First-principles data

formula, space group, method, D(EF) [per eV per atom]
Sc₁₄ZrAl, Amm2, r2SCAN, 0.97
Ba2AgIn, P4/mmm, r2SCAN, 0.74
Ca2La4Sb3N2, I4/mmm, r²SCAN+rVV10, 0.28
Ca4ScZn5, P4/mmm, r2SCAN, 0.62
YNi₂Tl, Pmma, r2SCAN, 0.70
Au₄InSb₂, P-1, r2SCAN, 0.35
Mg₆AuIn, P4/mmm, r2SCAN, 0.33
Y₅Ir₄Sn, P4/mmm, r2SCAN, 0.32
Nb5Ge2Sb, I4/mcm, r2SCAN, 0.52
BaIn₇Sn₅, Imm2, r2SCAN, 0.45
Sc₈As₄PS₃, R-3m, r2SCAN, 0.33
Zr₃Rh₂PdZnAl₂, Amm2, r2SCAN, 0.51